DFT results

At the r2SCAN level, Co3Mn (space group P4/mmm, No. 123) shows a bulk modulus K of 175 GPa. At the r2SCAN level, Pt3Pr2Si5 (space group Ibam, No. 72) (remark: 4f levels left out) shows a computed band gap of 0.00 eV. At the r2SCAN+rVV10 shifted to the HSE06 gap level, Np2LiK2S6 (space group C2/m, No. 12) shows a refractive index in the long-wavelength limit of 2.70, an electronic dielectric constant of 7.29, a refractive index at 589 nm of 2.57, a birefringence in the long-wavelength limit of 1.070, a birefringence at 589 nm of 0.397 and a threshold energy for direct absorption of 1 per micrometer of 0.99 eV. At the r2SCAN level, Pd3Rh2La (space group Cmmm, No. 65) shows a La 5d partial density of states at the Fermi level per eV per La atom of 0.22, a La 4f partial density of states at the Fermi level per eV per La atom of 0.048, a Rh 4d partial density of states at the Fermi level per eV per Rh atom of 1.35 and a Pd 4d partial density of states at the Fermi level per eV per Pd atom of 0.54. According to r2SCAN+U, Ta2Mn2Ba6Na2O17 (space group P-3m1, No. 164) has an in-plane (ab) hole effective mass of 4.9 m_e and a m*h,∥c of 8.7 m_e. At the HSE06 level, Pt3U3Sb4 (space group I-43d, No. 220) shows a computed band gap of 1.06 eV. At the r2SCAN+rVV10 level, Ba2CsAt5 (space group Immm, No. 71) shows a computed band gap of 2.90 eV. According to r2SCAN, Ni2LiSi (space group Fm-3m, No. 225) has an average partial charge on lithium by Bader partitioning of 0.83 e, an average partial charge on nickel by Bader partitioning of -0.47 e and an average partial charge on silicon by Bader partitioning of 0.12 e. At the r2SCAN+rVV10 level, Rb2GeI2Cl2 (space group I4/mmm, No. 139) shows an occupied I 5p band center relative to the valence band maximum of -1.79 eV, an occupation n_3p per Cl atom of 5.5 and an occupied Cl 3p band center relative to the valence band maximum of -3.60 eV. According to r2SCAN, Ba2Sr3Ga2 (space group C2/m) (remark: metallic, and in good metals electrons carry most of the heat) has a Pugh's ratio B/G of 1.94, a longitudinal acoustic velocity of 2.63 km s⁻¹, a transverse wave speed cT of 1.45 km s⁻¹, a Debye sound velocity vD of 1.62 km s⁻¹, a Debye temperature θD of 137 K and a glass limit of κ_lat of 0.25 W/m·K. At the r2SCAN+U level, VZnFrP6O18 (space group P1, No. 1) shows a principal component of the electric field gradient at the francium site of 25.7 ×10²¹ V/m², a η of the EFG at Fr of 0.56, a principal component of the electric field gradient at the zinc site of -1.25 ×10²¹ V/m², a η of the EFG at Zn of 0.75, a Zn quadrupolar coupling magnitude of 3.68 MHz and a Zn NQR frequency ν_NQR (highest line) of 1.01 MHz. At the r2SCAN level, CsBaC2O6 (space group C2/c, No. 15) shows a minimum C–O interatomic distance of 1.27 Å, a minimum Ba–O interatomic distance of 2.70 Å and a minimum Cs–O interatomic distance of 3.12 Å. At the r2SCAN+rVV10 level, MnBa2S3 (space group Pnma, No. 62) shows an electron effective mass m* of 0.63 m_e. At the r2SCAN level, Ni19Tb3B10 (space group C2/m, No. 12) shows an ωp of 2.06 eV, a r.m.s. Fermi speed of 1.78 ×10⁵ m/s, a resistivity–mean free path product (ρλ) of 22.4 ×10⁻¹⁶ Ω m², a min. plasma freq. of 1.86 eV, a max. plasma freq. of 2.21 eV and a ρλ product along the best axis of 19.8 ×10⁻¹⁶ Ω m². According to r2SCAN+rVV10, C6H14N2O9 (space group C2/c, No. 15) has an electron effective mass m* of 4.00 m_e. At the r2SCAN+rVV10 level, C6H13Cl2NO2PtS (space group P-1, No. 2) shows an average partial charge on chlorine by Bader partitioning of -0.53 e.